First-principles data

When Mg7Si2O8(OH)6 (space group P63) is calculated with r²SCAN shifted to the HSE06 gap, the ordinary-ray index of refraction at a wavelength of 589 nm is 1.62 and the c-axis refractive index at 589 nm is 1.63. As measured, it has a refractive index of 1.638 (phase A, at 589 nm, least principal value) and a refractive index of 1.64 (phase A, at 589 nm, middle principal value).
When Sc5Ag (space group P4/mmm) is calculated with r2SCAN meta-GGA, the reflectance at 450 nm is 46 %, the reflectance at 550 nm is 50 %, the reflectance at 633 nm is 49 % and the reflectance at 650 nm is 50 %.
We ran r²SCAN+rVV10 on Cs4H2IBr (space group P2/m) and found that its DOS effective mass m_d* of the conduction band is 0.53 m₀, its effective density of states in the conduction band at 300 K is 9.8e+18 cm^-3, its splitting between the lowest and second-lowest conduction bands is 0.26 eV, its hole mass is 13 m₀, its hole DOS effective mass is 7.9 m₀ and its valence band effective density of states N_v at 300 K is 5.6e+20 cm^-3.
When CdBaCs2Cl6 (space group Fm-3m, #225) is calculated with r²SCAN+rVV10, the electron effective mass m* is 0.43 m₀.
We ran r2SCAN meta-GGA on CeAg3F8 (space group R-3m) and found that its mean atomic volume is 14.3 A^3/atom.
We ran r²SCAN+rVV10 on CrP2S7 (space group C2, #5) (remark: metallic, and in good metals electrons carry most of the heat) and found that its B/G is 2.31, its longitudinal acoustic velocity is 3.75 km s⁻¹, its sound velocity v_T (shear mode) is 1.97 km s⁻¹, its average elastic wave velocity v_m is 2.20 km s⁻¹, its Θ_D is 226 K and its κ_ph,min is 0.51 W/(m·K).
We ran r²SCAN+U+rVV10 on MoCuTeO6 (space group P-42_1m, #113) and found that its occupation n_5p per Te atom is 1.8, its Te 5p-band center vs. VBM (occupied states) is -4.45 eV, its occupation n_2p per O atom is 4.9 and its O 2p-band center vs. VBM (occupied states) is -2.80 eV.
We ran r²SCAN+U on Ca2MnAl2Si3O13H (space group P2_1/m, #11) and found that its DOS effective mass m_d* of the conduction band is 7.5 m₀, its effective density of states in the conduction band at 300 K is 5.2e+20 cm^-3, its energy of the next same-spin conduction band above the lowest conduction band is 0.10 eV, its hole mass is 43 m₀, its hole DOS effective mass is 14 m₀ and its valence band effective density of states N_v at 300 K is 1.4e+21 cm^-3.
We ran r2SCAN meta-GGA on IrMo (space group P4/mmm, #123) and found that its interband contribution to ε_2 at 0.5 eV is 21, its interband contribution to ε_2 at 0.75 eV is 31, its interband contribution to ε_2 at 1 eV is 42, its interband contribution to ε_2 at 1.25 eV is 45, its interband contribution to ε_2 at 1.5 eV is 39 and its interband contribution to ε_2 at 2 eV is 35.
When SnNi6Mg5 (space group Cmmm, #65) is calculated with r2SCAN meta-GGA, the ω_p is 5.02 eV, the r.m.s. Fermi speed is 4.81 ×10⁵ m/s, the bulk resistivity × electron mean free path is 11.6 ×10⁻¹⁶ Ω m², the min. plasma freq. is 4.90 eV, the maximum plasma energy ħω_p is 5.11 eV and the best-axis ρλ is 11.0 ×10⁻¹⁶ Ω m².
We ran r2SCAN meta-GGA on PtRhMo (space group Imm2, #44) and found that its reflectance at 450 nm is 70 %, its reflectance at 550 nm is 66 %, its reflectance at 633 nm is 66 % and its reflectance at 650 nm is 66 %.
When ordered AuGaSe0.5S1.5 (space group C2, #5) is calculated with r2SCAN meta-GGA, the theoretical minimum direct band gap is 1.94 eV and the theoretical band gap with SOC is 1.60 eV.
When V3Mg4CaO12 (space group Cc, #9) is calculated with HSE06 hybrid DFT, the theoretical minimum direct band gap is 2.73 eV.
We ran r2SCAN meta-GGA on ordered Hf0.25Zr0.75C (space group Pm-3m, #221) and found that its perceptual lightness L* is 72, its a* is 1, its CIELAB b* is 5 and its CIELAB chroma C* is 5.
When Hg5Ra (space group P6/mmm, #191) is calculated with r2SCAN meta-GGA, the bulk resistivity times mean free path along the axis where the product is largest is 28.3 ×10⁻¹⁶ Ω m².
When KFeBP2O8(OH) (space group P21/c) is calculated with r²SCAN+U, the occupation n_2p per B atom is 1.1, the B 2p-band center vs. VBM (occupied states) is -6.58 eV, the occupation n_3p per P atom is 1.1, the P 3p-band center vs. VBM (occupied states) is -5.23 eV, the occupation n_2p per O atom is 5.0 and the O 2p-band center vs. VBM (occupied states) is -2.99 eV.
When BiGdO2Br2 (space group P4mm, #99) is calculated with r²SCAN+rVV10, the distance between the nearest gadolinium and oxygen atoms is 2.28 Å, the distance between the nearest bismuth and oxygen atoms is 2.30 Å, the distance between the nearest gadolinium and bromine atoms is 3.14 Å and the distance between the nearest bismuth and bromine atoms is 3.21 Å.
When GaCo4Sc5 (space group P4/mmm, #123) is calculated with r2SCAN meta-GGA (remark: metallic, and in good metals electrons carry most of the heat), the B/G is 1.50, the longitudinal acoustic velocity is 5.76 km s⁻¹, the sound velocity v_T (shear mode) is 3.42 km s⁻¹, the average elastic wave velocity v_m is 3.78 km s⁻¹, the Θ_D is 445 K and the κ_ph,min is 1.1 W/(m·K).
We ran r2SCAN meta-GGA on ZrLiKS3 (space group P2_1/m, #11) and found that its electron effective mass m* is 1.10 m₀.
We ran r²SCAN+rVV10 on EuCsBrCl2 (space group P4/mbm, #127) and found that its V_zz(Cs) is 5.28 ×10²¹ V/m², its EFG asymmetry parameter η at the Cs site is 0.62, its size of the Cs NMR quadrupolar coupling C_Q is 0.438 MHz, its highest NQR transition frequency for Cs is 0.090 MHz, its V_zz(Eu) is 7.10 ×10²¹ V/m² and its EFG asymmetry parameter η at the Eu site is 0.00.
When EuAsO2Cl (space group P2_1/m, #11) is calculated with r2SCAN meta-GGA, the total magnetic moment per atom is 1.40 Bohr magnetons per atom.
When RhMnCaGe2 (space group I-4m2, #119) is calculated with r2SCAN meta-GGA, the 11 component of the elastic stiffness tensor in Voigt notation is 147 GPa, the 12 component of the elastic stiffness tensor in Voigt notation is 65.4 GPa, the 13 component of the elastic stiffness tensor in Voigt notation is 68.7 GPa, the 33 component of the elastic stiffness tensor in Voigt notation is 155 GPa, the 44 component of the elastic stiffness tensor in Voigt notation is 56.6 GPa and the 66 component of the elastic stiffness tensor in Voigt notation is 55.5 GPa.
We ran r2SCAN meta-GGA on Y2S6O21 (space group P-1) and found that its hole effective mass m_h* at 6° to the [110] axis is 24 m₀.
When C11H14N4O9Zn (space group P-1, #2) is calculated with r²SCAN+rVV10, the occupation n_3d per Zn atom is 9.9, the Zn 3d-band center vs. VBM (occupied states) is -4.64 eV, the occupation n_2p per C atom is 2.4, the C 2p-band center vs. VBM (occupied states) is -5.52 eV, the occupation n_2p per O atom is 4.8 and the O 2p-band center vs. VBM (occupied states) is -4.08 eV.
When C24H22Cu2I2N4 (space group P-1, #2) is calculated with r²SCAN+rVV10, the size of the I NMR quadrupolar coupling C_Q is 591 MHz and the highest NQR transition frequency for I is 177 MHz.
When the 155Gd Mössbauer spectrum of GdYO3 (space group Pnma) is calculated with r2SCAN meta-GGA, the isomer shift δ at the Gd site referred to a source embedded in SmPd3 is 0.45 mm/s, the signed quadrupole coupling constant (QCC) of Gd is 9.16 mm/s, the V_zz(Gd) is 20.8 ×10²¹ V/m² and the EFG asymmetry parameter η at the Gd site is 0.60.
When NpMgAg2S4 (space group P2/m, #10) is calculated with r2SCAN meta-GGA, the total magnetic moment per atom is 0.00 Bohr magnetons per atom.
We ran r2SCAN meta-GGA on Co4B3 (space group Pnma, #62) and found that its mean atomic volume is 8.1 A^3/atom.
When Sc6Ir2In (space group Immm) is calculated with r2SCAN meta-GGA, the bare conduction-electron plasma energy E_p is 1.62 eV, the lowest principal unscreened plasma frequency is 1.20 eV, the lowest bulk plasmon energy is 12.35 eV, the Q_LSP (−ε′/ε″) at 633 nm is 0.12, the percentage of solar radiation absorbed by an opaque slab is 45 % and the T_vis of a 10 nm film is 28 %.
We ran r²SCAN+rVV10 on C14H12N4O5 (space group P-1, #2) and found that its mean atomic volume is 9.6 A^3/atom.
We ran r²SCAN+rVV10 on C22H24N4NiO8 (space group P-1, #2) and found that its valence band effective density of states N_v at 300 K is 8.4e+19 cm^-3, its splitting between the top valence band and the next same-spin band is 0.29 eV and its energy spacing ΔE between the α- and β-spin valence-band tops is 0.12 eV.
When Mg2CuLaSe4 (space group Cmcm, #63) is calculated with r2SCAN meta-GGA, the hole effective mass along [001] is 0.99 m₀, the b-axis hole effective mass is 1.2 m₀ and the m_h* along a is 1.4 m₀.